SiO2 (silica) [P1, #1], neutral O vacancy (V_O) (site 6 of 8), 24-atom host supercell, Si-rich regime by r²SCAN (remark: doubtful: it includes the strain energy of another functional's geometry) → formation energy 1.17 eV
ordered Hf0.75Zr0.25O2 [Pmm2, #25], neutral Hf vacancy (V_Hf) (site 2 of 2), 24-atom host supercell, chemical potentials taken from the elemental phases by GGA-PBE (remark: doubtful: it includes the strain energy of another functional's geometry) → formation energy 16.54 eV
ThTc2Si2 [I4/mmm, #139], neutral Tc vacancy (V_Tc), 25-atom supercell, +1.6% in-plane biaxial strain, (001)-oriented in the ordered crystal's frame, pure-element reservoirs by AM05 (remark: doubtful: it includes the strain energy of another functional's geometry) → formation energy 1.88 eV
Ba2FeNbO6 (barium iron niobate) [P4/mmm, #123], neutral Ar in an interstitial position (Ar_i), 30-atom host supercell, chemical potentials taken from the elemental phases by GGA-PBEsol (remark: not the ground state; doubtful) → formation energy 7.30 eV
BaTiO3 (barium titanate) [Amm2, #38], neutral O interstitial (O_i), 30-atom host supercell, chemical potentials taken from the elemental phases by r²SCAN (remark: doubtful: it includes the strain energy of another functional's geometry) → formation energy 1.45 eV
Sr3VMnO8 [R3m, #160], neutral O vacancy (Vac_O) (site 3 of 4), 26-atom host supercell, chemical potentials taken from the elemental phases by GGA-PBEsol → formation energy 4.56 eV
ReRuB4 [P-6m2], neutral Re vacancy, 24-atom cell, from the pure elements by PET-OMat-S (machine-learned potential) → formation energy 5.85 eV
Zr2AlN [P63/mmc], neutral H interstitial, 32-atom cell, from the pure elements by revPBE (remark: doubtful: it includes the strain energy of another functional's geometry) → formation energy -0.10 eV
InGa2N3 [P6_3mc, #186], neutral In vacancy (V_In), 36-atom host supercell, chemical potentials taken from the elemental phases by r²SCAN (remark: doubtful: it includes the strain energy of another functional's geometry) → formation energy 5.76 eV
Ge5Si [Cm, #8], neutral Ge on the Si site (Ge_Si), biaxial ε∥ = +1.5% in (11-20) ({110} in cubic indices), 24 atoms/cell, Ge-rich chemical potentials by PET-OMat-S (machine-learned potential) → formation energy -0.01 eV
rhombohedral BiFeO3 [R3c], neutral Bi vacancy, 30-atom cell, from the pure elements by GGA-PBE → formation energy 3.38 eV
Cd5ZnSSe5 [Pm, #6], neutral Zn on the Cd site (Zn_Cd) (site 5 of 5), 24-atom host supercell, chemical potentials taken from the elemental phases by r²SCAN (remark: doubtful: it includes the strain energy of another functional's geometry) → formation energy -0.05 eV